First-principles data

According to PBEsol, zirconium incorporated on the tantalum sublattice in HfTa2Nb2C5 (R-3m) (sublattice concentration 1/8) has a DOS within ~0.4 eV of EF of 0.295 states/eV per atom.
At the vdW-DF level, K3ScTa2O9 (P-3m1) shows a DOS within ~0.4 eV of EF of 0.559 states/eV per atom.
According to MGGAC, a slab model of the (100) surface of Pd7Cu5 (~7 Å thick ({10-10} of the parent hexagonal lattice), outermost Cu replaced by Li) has an E_vac − EF of 4.4 eV.
According to PBEsol, a neutral Mn vacancy in TaVMn (Imma) (36-atom cell) (remark: doubtful: the cells may be in different spin or electronic states, so their differences needn't come from the stated change) has a DOS within ~0.4 eV of EF of 1.008 states/eV per atom.